Computed values

formula	case	theory	remark	displacement field D in the middle of the film [μC/cm²]
zero-bias junction of FE Hf0.5Zr0.5O2(001) (Pca2_1) with O-terminated RuO2(100) on both sides	8 cation planes thick, ordered alloy, rutile RuO2 strained to fit the film, abrupt single-domain model, polarization counted from cubic fluorite, with 1/2 O added and 1/2 H added for each outermost cation at its top interface, polarized away from the top interface	r²SCAN+rVV10	not checked against measurements; sensitive to spin; the film became distorted at an interface	28.6